## bismuth magnesium oxide (Bi4MgO8) [P-1, triclinic]
r2SCAN results
volume: 15 Å³ per atom

## YZrAl intermetallic [I4/mmm, tetragonal]
r2SCAN results
largest atomic moment: 0.23 μB
magnetisation: 0.09 T
size of the spin polarisation at Fermi level: 40 %
lead of parallel spins over the best other order: 7 meV per magnetic atom

## yttrium germanide (Y5Ge4) [Cmce, orthorhombic]
r2SCAN results
density: 5.57 g/cm³
energy above competing phases: 10 meV/atom
cohesive energy: 5.01 eV/atom
states at Fermi level: 0.43 per eV per atom

## strontium ruthenium oxide (Sr6Ru5O18) [P21/c, monoclinic]
r2SCAN results
calculated band gap: 0.0 eV

## lead platinum iridium oxide (Pb4PtIr3O14) [R-3m, rhombohedral], (10-11) surface
PBEsol results
surface energy: 1.1 J/m²

## Co4Ni15OsPt20 intermetallic [I4/m, tetragonal], (121) surface, slab: large
r2SCAN results
adsorption energy of N by r2SCAN: -0.59 eV
adsorption energy of O by r2SCAN: 0.04 eV
adsorption energy of N less that of O by r2SCAN: -0.63 eV

## cesium sodium arsenide (CsNa2As) [Pmmn, orthorhombic], (011) surface
r2SCAN+rVV10 results
surface energy: 0.3 J/m²

## scandium zirconium nitride (Sc4ZrN4) [R-3m, rhombohedral], (10-14) surface
r2SCAN results
surface energy: 1.9 J/m²

## NiPd5 intermetallic [P4/mmm, tetragonal]
r2SCAN results
formation energy: 0.0 eV per atom

## NbRu2 intermetallic [Immm, orthorhombic]
r2SCAN results
volume: 15 Å³ per atom

## potassium tin technetium selenide (KSn30TcSe32) [P1, triclinic]
r2SCAN+rVV10 results
formation energy: -0.5 eV per atom

## La2Mg2Zn2HfWO12 [P2/c, monoclinic]
r2SCAN results
formation energy: -2.9 eV per atom

## (001)-oriented Zr3SeS surface [P4/nmm, tetragonal]
r2SCAN+D4 results
work function: 4.0 eV

## Hg(NO3)2 [P42/nmc, tetragonal]
r2SCAN+D4 results
density: 4.09 g/cm³
energy above competing phases: 41 meV/atom
lab value: Hg(NO3)2 (phase not stated): density = 4.3 g/cm³ (298 K)

## Zn7In2As2Se7 [F222, orthorhombic]
r2SCAN results
net magnetic moment: 0.0 μB per atom

## ordered Cs3Ta2.5Nb0.5OF17 [P1, triclinic]
r2SCAN+rVV10 results
volume: 17 Å³ per atom